bixbyite indium oxide, W dopant on an In site paired with an In monovacancy (W_In–V_In), charge +1, spin 1/2, on the In site with 6 O at a mean 2.18 Å and the In site with 6 O at a mean 2.19 Å, about C1 symmetry, nucleus: W with 6 O at 1.78 to 2.15 Å, part of the defect, 5.44 Å from the atom with the most spin by PBEsol on HSE06 geometries (remark: transition-metal guests' couplings missed their lab check; this charge is never the stable one; the isotropic part lacks core polarization) → axial ¹⁸³W hyperfine coupling b (A∥ = a + 2b) 0.02 MHz